Calculated properties

We ran DFT-HSE06 on missing O atom near the interface of amorphous HfO2 with amorphous Al2O3 (d = 1.9 Å from interface 1 into a-HfO2, local coordination 3 × Hf) (remark: one site in one model; the glass itself may hold the carrier; the defect moves or rebonds away from this site; a lower structure may be missing; this method missed its lab check; includes rebonding) and found that its ΔQ (+2/-2) is 30.4 amu^½ Å.
We ran LAK on r2SCAN geometries on an O atom (bonded to 3 Ga; 2.72 Å from the defect) at interstitial H (charge -1; as a hydroxyl; nearest metals Ga at 2.4 Å, Ga at 2.5 Å, Ga at 2.6 Å, Ga at 3.0 Å and In at 3.1 Å) in amorphous In-Ga-Zn oxide (In:Ga:Zn = 1:4:1) (remark: such values missed their lab check; a learned potential made the glass; metals trap two of the electrons, and in HSE06 such forms are almost never as stable as charge +1) and found that its ¹⁷O C_Q is 5.84 MHz.
We ran PBEsol on HSE06 geometries on an Al–Ge defect pair (Al(Y)–Ge(Y)) in cubic Y2O3 (charge 0, spin 1/2, on the Y site with 6 O at a mean 2.28 Å and the Y site with 6 O at a mean 2.28 Å, about C1 symmetry, nucleus: Ge with 3 O at 1.82 to 1.89 Å, part of the defect and with the most spin) (remark: this charge is never the stable one) and found that its nuclear quadrupole coupling constant CQ of ⁷³Ge is 16.5 MHz and its ∫(ρ↑ − ρ↓) dV over the atom's Voronoi cell is 0.437 electrons.
When the reaction AlH(CH3)2* → AlH(CH3)* + CH3* on Al-terminated RuAl(100) precovered with 2.5 acac per nm² (1.61 nm² cell, acac: acetylacetonate) is calculated with optB88-vdW//rev-vdW-DF2 (remark: this method puts whole depositions too far uphill), the reaction energy for separately adsorbed reactants and products is -0.89 eV.